DFT results

Calculations on TaTiRu2 (P4/mmm) with DFT-r2SCAN yield a computed band gap of 0.00 eV.

Calculations on C6Cl4S4 (P21/c) with DD-r2SCANH yield a computed band gap of 3.20 eV.

In experiments on unstrained Cu2CdSnSe4 (I-42m), the band gap is 0.9 eV. With BEEF-vdW, we obtain for stannite Cu2CdSnSe4 (I-42m) (-3% uniaxial strain along [100]) a computed band gap of 0.00 eV.

Calculations on Fe2AgS4 (Fd-3m) with HSE12s (remark: not the ground state) yield a computed band gap of 0.00 eV.

Calculations on AgRhGeS4 (Imma) with DFT-PBEsol yield a computed band gap of 0.74 eV.

Calculations on Sr2Ca2AsBiO (I4mm) with DFT-HSE06 yield a computed band gap of 1.55 eV.

Calculations on ordered Zr0.5Ti0.5Ag4 (C2/m) with WC yield a computed band gap of 0.00 eV.

With DFT-HSE06, we obtain for Ca5In4Sn (P4/mmm) a computed band gap of 0.00 eV.

Calculations on Al8N2P4SbAs (Fmm2) (+3% [001] uniaxial strain) with DFT-HSE06 yield a computed band gap of 0.47 eV.

With N12-SX, we obtain for SnGeO3 (Cmcm) (remark: doubtful) a computed band gap of 1.00 eV.

With DFT-HSE06, we obtain for ReMoPAs3 (Cm) a computed band gap of 0.00 eV.

Measurements on SnSb (phase not stated) find a band gap of 0 eV (a metal, no gap). With HSE12, we obtain for tin antimonide (R3m) a computed band gap of 0.00 eV.